DFT results

tetragonal ordered InP0.5Sb0.5 (space group P-4m2) by PBE+D3 -> lowest optical phonon at the zone centre (negative if imaginary) 47.01 cm⁻¹
alpha-quartz SiO2 (space group P3221), +1.2% uniaxial strain parallel to [0001] by GGA-PBEsol -> lowest optical phonon at the zone centre (negative if imaginary) 119.0 cm⁻¹, mean electronic relative permittivity 2.470 [observed: unstrained SiO2 (α-quartz, P3121): electronic permittivity 2.4]
Ta4MoC5 (space group C2/m) by PET-OMAD-S (machine-learned potential) -> lowest optical phonon at the zone centre (negative if imaginary) -50.33 cm⁻¹
hexagonal YTe (space group P-6m2), under biaxial strain of +2.25% in the (0001) plane by GGA-PBE -> lowest optical phonon at the zone centre (negative if imaginary) 147.8 cm⁻¹
tetragonal LaPd2As2 (space group I4/mmm), under biaxial strain of -2% in the (001) plane by PET-OMAD-S (machine-learned potential) -> lowest optical phonon at the zone centre (negative if imaginary) 63.95 cm⁻¹
trigonal Sn5Ge2Si5 (space group P3m1) by PET-OMat-S (machine-learned potential) -> lowest optical phonon at the zone centre (negative if imaginary) 28.18 cm⁻¹
H2CdO2, two-dimensional structure by GGA-PBEsol -> lowest optical phonon at the zone centre (negative if imaginary) 220.3 cm⁻¹
hexagonal ordered W0.5Mo0.5SSe (space group P-6m2), +3% (0001) biaxial strain, out-of-plane dimension fixed by PBE+D3(BJ) -> lowest optical phonon at the zone centre (negative if imaginary) 28.18 cm⁻¹